Computed values

formula  case  functional  remark  Bader charge of N (ground state) [e]  Bader charge of N (with the core hole, counting its charge) [e]  range of the initial-state N 1s shifts over the like atoms (highest less lowest) [eV]
NH2/NH-terminated β-Si3N4(0001) with 6.0 NH2 nm⁻² and 6.0 NH nm⁻²  surface N atom (bonded to 2 H and Si, and to Hf of the adsorbate; donating an H bond to N; 0.1 Å above the adsorbate-free surface's top heavy atom; one of 2 alike) beside the adsorbed product of the step N-H* + N-Hf(NH2)3* → (N)2Hf(NH2)2* + NH3 (earlier: HfCl4 binds at N-H and loses Cl as HCl, then NH3 replaces the grafted group's Cl with NH2, releasing HCl (three times)), coverage 0.67 per nm²  r2SCAN on r2SCAN+rVV10 geometries  the product may have lower forms  -1.61  -1.42  0.26